Crystal; Space group; Theory; Remark; ΔE_mix vs. R-3c ScBO3 and R-3c ScBS3 [meV per atom]
ScBS2O; Cc; MACE-MPA-0 (machine-learned potential); doubtful: the cell and its end members may not have kept one structure; 20.40